Simulation summary

Mo(110), with half a layer of O in threefold hollows (2×1), Mo atom (in ClMoO2; bonded to 2 O and Cl, and to O and Mo of the surface) of the adsorbed product of the step MoO2Cl2 → MoO2Cl* + Cl*, coverage 0.89 per nm² / RPBE ΔSCF on r²SCAN+rVV10 geometries (remark: not checked against measurements; the product may have lower forms; less sure for a transition metal in a compound) / work-function-corrected Mo 3d5/2 BE shift (adsorbate-free surface Φ added) relative to Mo coordinated by 2 O and 2 Cl in gas-phase MoO$_{2}$Cl$_{2}$ -4.86 eV